First-principles data

Calculations on the (101) surface plane of paratellurite (TeO₂) (film thickness 12.2 Å) with GGA-PBEsol yield a surface energy of 0.35 J/m2.

With HSE06, we obtain for the (10-10) surface of WPt5 [R32] (4.2 Å film) (remark: doubtful: it includes the strain energy of another functional's geometry) a surface energy of 2.13 J/m2.

Calculations on hexagonal MgYbGa₄(112̄0) surface [No. 187] (film thickness 6.5 Å) with SevenNet-0 (machine-learned potential) (remark: doubtful: the cells may differ in a second way, such as a distortion that only some of them made, so their differences needn't come from the stated change) yield a surface energy of 0.63 J/m2.

Calculations on the (010) surface of Y3Co2Sn3 [C2/m] (10.8 Å film) with r²SCAN yield a surface energy of 1.55 J/m2.

Calculations on cubic La₂NiGa₆(110) surface [No. 225] (film thickness 6.2 Å) with GGA-PBEsol yield a surface energy of 1.22 J/m2.

Calculations on tetragonal Na₃TaS₄(100) surface [No. 121] (film thickness 9.2 Å) with SevenNet-0 (machine-learned potential) yield a surface energy of 0.37 J/m2.

Calculations on trigonal PbMn₂Cl₆(112̄0) surface [No. 162] (film thickness 9.7 Å) with HSE12s (remark: doubtful: it includes the strain energy of another functional's geometry) yield a surface energy of 0.20 J/m2.

Calculations on hexagonal SrMgGa₄(112̄0) surface [No. 187] (film thickness 4.4 Å) with r²SCAN yield a surface energy of 0.75 J/m2.

With HSE06, we obtain for orthorhombic TiSi(010) surface [No. 63] (film thickness 4.7 Å) (remark: doubtful: it includes the strain energy of another functional's geometry) a surface energy of 1.74 J/m2.

With GGA-PBEsol, we obtain for monoclinic InAlPAs(010) surface [No. 8] (film thickness 10.2 Å) a surface energy of 0.72 J/m2.

Calculations on Li₂WO₄-IV(001) surface (film thickness 12.5 Å) with HSE06 yield a surface energy of 0.40 J/m2.

With GGA-PBEsol, we obtain for tetragonal Pd₃Ni(100) surface [No. 139] (film thickness 7.6 Å) a surface energy of 1.99 J/m2.

With r²SCAN, we obtain for the (001) surface of Ba3CaMg [Cmcm] (6.2 Å film) a surface energy of 0.32 J/m2.

Calculations on tetragonal Ti₂W(110) surface [No. 139] (film thickness 13.5 Å) with LDA (remark: doubtful: it includes the strain energy of another functional's geometry) yield a surface energy of 2.33 J/m2.

With r²SCAN, we obtain for tetragonal Ru₂NiGeSi₂(110) surface [No. 123] (film thickness 8.4 Å) a surface energy of 1.10 J/m2.

Calculations on orthorhombic Hf₂B₃(100) surface [No. 63] (film thickness 5.2 Å) with PET-MAD-S 1.6 (machine-learned potential) yield a surface energy of 3.69 J/m2.

With GGA-PBEsol, we obtain for the (11-20) surface of KRhSe2 [R3m] (5.7 Å film) a surface energy of 0.70 J/m2.

Calculations on tetragonal LaNiCuSi₂(100) surface [No. 119] (film thickness 8.2 Å) with PET-MAD-S 1.6 (machine-learned potential) yield a surface energy of 1.45 J/m2.

Calculations on tetragonal MgPd₅Ag₄(110) surface [No. 123] (film thickness 8.9 Å) with HSE06 (remark: doubtful: it includes the strain energy of another functional's geometry) yield a surface energy of 1.07 J/m2.

Calculations on orthorhombic TiPtGe₂(010) surface [No. 26] (film thickness 19.3 Å) with PET-OMat-S (machine-learned potential) yield a surface energy of 1.22 J/m2.

With HISS, we obtain for the (10-10) surface of MgY2Rh3 [P-3m1] (12.1 Å film) (remark: doubtful: it includes the strain energy of another functional's geometry) a surface energy of 1.61 J/m2.

Calculations on orthorhombic TaNb₃C₂(100) surface [No. 31] (film thickness 9.2 Å) with r2SCAN+rVV10 yield a surface energy of 3.65 J/m2.

Calculations on the (010) surface of Ag2CuZn3 [Cmmm] (12.6 Å film) with WC (remark: doubtful: it includes the strain energy of another functional's geometry) yield a surface energy of 1.56 J/m2.

Calculations on the (100) surface of CaPt2GaSn [P4/nmm] (8.5 Å film) with PET-MAD-S 1.6 (machine-learned potential) yield a surface energy of 0.87 J/m2.